{"compound": "hydrogen-passivated Si(100)-2×1 surface with one H bonded to each dimer Si atom", "system": "reaction Si-H* + B(OiPr)3 → Si-B(OiPr)2* + iPrOH (ligand exchange on a hydrogen-ended surface), slab area 1.18 nm² per cell", "method": "transition-state theory on HSE06-D3(BJ)//r2SCAN+rVV10", "remark": "not checked against measurements", "log10 of the rate constant (s⁻¹) for reaction from the adsorbed state at 100 °C": -14.5, "log10 of the rate constant (s⁻¹) for reaction from the adsorbed state at 200 °C": -8.7, "log10 of the rate constant (s⁻¹) for reaction from the adsorbed state at 300 °C": -4.9, "log10 of the rate constant (s⁻¹) for reaction from the adsorbed state at 400 °C": -2.3}
{"compound": "PF adsorbed on the Rh (100) facet", "method": "r2SCAN+rVV10//rev-vdW-DF2", "remark": "the same calculation in rev-vdW-DF2 missed its lab check", "energy of formation from HF(g), PH3(g) and H2(g) [eV]": -3.89}
{"compound": "TiSi", "space_group": "Pnma", "system": "Ir migration by the vacancy mechanism, on Ti's site, paired with a vacancy of Ti, axes b < c < a, rich limits set by the pure elements or spontaneous vacancies, ignoring other compounds", "method": "DFT (r2SCAN)", "remark": "this method missed its lab check; diffusion in real samples may be far faster", "Ti-rich activation energy for diffusion via equilibrium vacancies [eV]": 6.15, "Si-rich activation energy for diffusion via equilibrium vacancies [eV]": 4.54}
{"compound": "surface-hydroxylated m-ZrO2(-111) (4.5 OH_br/nm²)", "system": "C atom (bonded to 3 H and N; one of 8 alike) of intact adsorbed Ti(NMe2)4, coverage = 0.75/nm2", "method": "HSE06 ΔSCF on r2SCAN+rVV10 geometries", "remark": "its lab check passed, but had no case like this; a bond of the surface opens", "C 1s binding energy (referenced to the vacuum level of the adsorbate-free surface, calibrated to one measured line) [eV]": 290.00}
{"compound": "alpha-Al2O3", "space_group": "R-3c", "system": "interstitial copper adjacent to lanthanum substituting for aluminum (Cu_i–La_Al), charge 0, spin 1/2, about C1 symmetry, nucleus: Al with 6 O at 1.77 to 2.11 Å, 4.08 Å from the atom with the most spin", "method": "PBEsol on HSE06 geometries", "remark": "this charge is never the stable one", "²⁷Al C_Q [MHz]": -14.8, "integrated spin magnetization in the atom's Voronoi volume [electrons]": 0.007}
{"compound": "aminated monoclinic HfO2(001) (bridging NH2: 3.8 nm⁻², bridging OH: 3.8 nm⁻²)", "system": "O atom (bonded to C, and to Hf of the surface; accepting an H bond from O) of intact adsorbed acetylacetone (enol), coverage = 0.95/nm2", "method": "r2SCAN+rVV10", "remark": "the surface is metastable, as it has a lower form; at best metastable, as a reacted form is lower", "O-C bond distance [Å]": 1.25, "adsorbate–substrate bond distance d(O–Hf) [Å]": 2.47, "acceptor···H separation in the H bond accepted from O–H [Å]": 1.76, "vertical offset Δz from the highest non-H atom of the pre-adsorption surface [Å]": 1.0}
{"compound": "pristine TiN (100) facet", "system": "Si atom (in SiH3; bonded to 3 H, and to N of the surface) of reacted SiH3Cl (split into SiH3 (on N and Ti) and Cl (on Ti)), coverage = 0.86/nm2", "method": "r2SCAN+rVV10", "remark": "other products may be lower", "min. Si-H bond distance [Å]": 1.49, "largest bonded Si–H distance [Å]": 1.57, "adsorbate–substrate bond distance d(Si–N) [Å]": 1.74, "vertical offset Δz from the highest non-H atom of the pre-adsorption surface [Å]": 1.9}
{"compound": "4H-SiC", "space_group": "P63mc", "system": "Cl on C's site, 4H polytype, charge +2, Cs symmetry, atom: the defect's Cl, with 4 Si as neighbours", "method": "DFT (r2SCAN)", "Einstein frequency along the stiffest axis (all other atoms fixed) [cm-1]": 297, "single-atom vibrational frequency along the axis of intermediate stiffness with all other atoms frozen [cm-1]": 293, "single-atom vibrational frequency in the softest direction with all other atoms frozen [cm-1]": 264}
{"compound": "reaction Ru(acac)2(CO)2* → Ru(acac)(CO)2* + acac* on Al-terminated RuAl(100) precovered with 11.2 H per nm²", "system": "1.61 nm² cell, acac: acetylacetonate", "method": "harmonic transition-state theory on r2SCAN+rVV10//rev-vdW-DF2", "remark": "the same calculation in rev-vdW-DF2 missed its lab check on clean surfaces' barriers; the saddle is mainly another motion than the bond's breaking; may be too fast, as any rise to the separated fragments isn't counted", "log10 of the rate constant of the forward reaction in s⁻¹ at 200 °C": 5.6, "log10 of the rate constant of the forward reaction in s⁻¹ at 300 °C": 6.9, "log10 of the rate constant of the forward reaction in s⁻¹ at 400 °C": 7.8}
{"compound": "one additional Cl atom incorporated in an amorphous Ir45Ta55 matrix", "system": "in one cell, at the highest saddle of the easiest endless path, with nearby atoms Ta 2.33, Ta 2.36, Ta 2.38, Ta 2.46, Ir 2.51 Å away, without zero-point energy", "method": "DFT (r2SCAN)", "remark": "not checked against measurements; an unconverged hop may be higher; for H in metallic glasses such barriers are mostly above the measured ones; a learned potential made the glass", "permeability activation energy E_Φ per atom referenced to Cl2(g) [eV]": 3.86}
{"compound": "hexagonal WC", "space_group": "P-6m2", "system": "vacancy-mediated migration of beryllium, on the W sublattice, in a pair with one W vacancy", "method": "DFT (r2SCAN)", "remark": "this method missed its lab check; may not be converged with the cell's size", "activation energy for diffusion with a frozen-in vacancy concentration [eV]": 2.28}
{"compound": "V_Ga near the interface of an Al2O3 layer on the As-terminated In0.5Ga0.5As(001) surface", "system": "depth 5.4 Å into In0.5Ga0.5As from interface 1 (top As-terminated In0.5Ga0.5As(001)/Al2O3 interface), bonded to 4 As", "method": "TASK", "remark": "one site in one model; the defect moves or rebonds away from this site; the same calculation in HSE06 missed its lab check", "energy of the +1/-3 transition level relative to the valence-band edge of In0.5Ga0.5As [eV]": 0.44}
{"compound": "bare GaAs(110) surface", "system": "reaction Ga(CH3)3(g) → Ga(CH3)2* + CH3* (dissociative adsorption; Ga(CH3)2 goes to the P atom and CH3 to the Ga atom) at two bonded surface atoms (bare Ga and bare P), periodic surface cell, 1.35 nm²", "method": "ωB97M-V//r2SCAN+rVV10", "remark": "not checked against measurements", "energy of adsorption before reaction, with negative values for bound states [eV]": -1.06, "ΔE_rxn from the separated reactants to the product [eV]": -1.64}
{"compound": "elementary step CHC* → C2* + H* at the Si/Ti-terminated (0001) surface of Ti5Si3", "method": "harmonic transition-state theory on RPBE//rev-vdW-DF2", "remark": "the program warned about an electronic state; an adsorbed atom has sunk below the surface", "log10 of the site-normalized backward rate constant in s⁻¹ at unit coverages, 300 °C": -7.5}
{"compound": "H2O2/NH3 oxidation of the Si-H bond in the SiGe cluster model SiH2(GeH3)-H, in water", "system": "1 mol dm⁻³ preassociated etchant, 3 further water molecules treated explicitly, oxidation in more than one elementary step", "method": "ωB97M-V/C-PCM//B3LYP-D4", "remark": "this method missed its lab check", "reactant-complex free energy at 25 °C, referenced to the free reactants [kJ mol⁻¹]": 36.3, "ΔG_TS1 relative to the sum of the isolated reactants (Si–O bond making, T = 25 °C) [kJ mol⁻¹]": 63.6, "relative Gibbs energy of the intermediate adduct (25 °C, separated reactants taken as zero) [kJ mol⁻¹]": 59.4, "G_rel of TS2 (H–O formation, Si–H and O–O scission, 25 °C, zero at isolated reactants) [kJ mol⁻¹]": 114.7, "free energy of the product complex with respect to the isolated reactants at 25 °C [kJ mol⁻¹]": -387.7}
{"compound": "ScF3(100) at its fivefold site", "system": "ligand transfer F* + BCl3 → Cl* + BFCl2, which hands Cl to a top Sc atom (originally bonded to 5 F; already with 2 Cl in place of as many F), 1.62 nm² cell", "method": "HSE06-D3(BJ)//r2SCAN+rVV10", "remark": "r2SCAN+rVV10 missed its lab check on barriers; a higher saddle may lie on the way; other bonds change too; the saddle covers only a later part of the step; the saddle covers only part of the step", "reverse activation energy from the adsorbed products [eV]": 0.97}